Simulation summary

According to DFT-PBE, a sheet of MoSe2 (remark: doubtful) has a mean density of states in a window of roughly ±0.2 eV centred on E_F of 0.471 states/eV per atom.

At the rev-vdW-DF2 level, B2 FeCo (space group Pm-3m) shows a mean density of states in a window of roughly ±0.2 eV centred on E_F of 0.805 states/eV per atom, an average band velocity magnitude at E_F of 3.545 10⁵ m/s, a spin polarisation in the vicinity of the Fermi level of -60.07 % and a largest on-site spin moment of 2.723 μB. As measured, it has an ordered moment of 2.9 μB (for Fe).

According to DFT-PBEsol, HfZr2Nb2C2N3 (space group Imm2) (+2.4% uniaxial strain along [100]) has a mean density of states in a window of roughly ±0.2 eV centred on E_F of 0.329 states/eV per atom, an energy relative to the unstrained structure of 8.341 meV/atom and a uniaxial stress (+ tensile, − compressive) of 9.821 GPa.

According to DFT-PBE, HfCoGe2Si2 (space group R3m) (-3% biaxial strain in the (11-20) plane) has a mean density of states in a window of roughly ±0.2 eV centred on E_F of 0.272 states/eV per atom and an average in-plane stress (σ_xx + σ_yy)/2 (tensile > 0) of -7.551 GPa.